Calculated properties

When C15 V2Zr in Fd-3m is calculated with LDA, the density of states N(E) averaged over approximately EF ± 0.4 eV is 1.670 states/eV per atom.

We ran r2SCAN+D3(BJ)+SOC on a neutral N interstitial in VTaC2 in P4/mmm (32-atom cell) and found that its density of states N(E) averaged over approximately EF ± 0.4 eV is 0.416 states/eV per atom.

We ran PBEsol on a freestanding sheet of ordered Ta0.5Nb0.5S2 and found that its density of states N(E) averaged over approximately EF ± 0.4 eV is 0.485 states/eV per atom.

We ran PBE on Ag3Co3Cu3In2Pd in P3m1 and found that its density of states N(E) averaged over approximately EF ± 0.4 eV is 0.658 states/eV per atom, its spin polarization near the Fermi level is -47.90 % and its largest local magnetic moment (spin contribution) is 1.678 μ_B.

We ran r2SCAN on ordered Ta0.5Nb0.5Se4 in P422 and found that its density of states N(E) averaged over approximately EF ± 0.4 eV is 0.249 states/eV per atom.

We ran PBEsol on a neutral Al vacancy (next to 6 Al and 6 Ti) in TiAl2 in Cmcm (36-atom cell) and found that its density of states N(E) averaged over approximately EF ± 0.4 eV is 0.719 states/eV per atom.

When Sn substituting for Cd in Na2CdPb in F-43m (1 in 8) is calculated with PBE, the density of states N(E) averaged over approximately EF ± 0.4 eV is 0.269 states/eV per atom.

We ran r2SCAN on ordered PtAl0.25Ga1.75 in P-43m (remark: doubtful) and found that its density of states N(E) averaged over approximately EF ± 0.4 eV is 0.321 states/eV per atom.

When a K atom occupying a Ba lattice site (KBa) in Ba2Cu3LaO6 in P4/mmm (1 of 4 replaced) is calculated with PBEsol (remark: doubtful), the density of states N(E) averaged over approximately EF ± 0.4 eV is 0.373 states/eV per atom.

We ran r2SCAN on ordered W0.5Mo0.5Ge0.5Si1.5 in P4mm and found that its density of states N(E) averaged over approximately EF ± 0.4 eV is 0.116 states/eV per atom.

We ran PBE on a neutral N interstitial defect (N_i) in Ag3Zn in Cmmm (supercell of 32 atoms) and found that its density of states N(E) averaged over approximately EF ± 0.4 eV is 0.273 states/eV per atom.

We ran BLYP on a neutral Ni vacancy in Ni2CuZn in Fm-3m (32-atom cell) and found that its density of states N(E) averaged over approximately EF ± 0.4 eV is 0.487 states/eV per atom.

When a neutral vacant C site (VC) in B1 CTa (supercell of 32 atoms) is calculated with r2SCAN, the density of states N(E) averaged over approximately EF ± 0.4 eV is 0.303 states/eV per atom.

We ran LDA on a Cu atom occupying an Au lattice site (CuAu) in A15 AuTi3 (1 of 8 replaced) and found that its density of states N(E) averaged over approximately EF ± 0.4 eV is 1.187 states/eV per atom.

We ran BLYP on a C atom occupying a B lattice site (CB) in BPd3 in Pnma (x_C = 12.5%) and found that its density of states N(E) averaged over approximately EF ± 0.4 eV is 0.385 states/eV per atom.

When a neutral N interstitial defect (N_i) in C15 Laves phase BaPd2 in Fd-3m (supercell of 24 atoms) is calculated with PBE (remark: doubtful), the density of states N(E) averaged over approximately EF ± 0.4 eV is 0.313 states/eV per atom.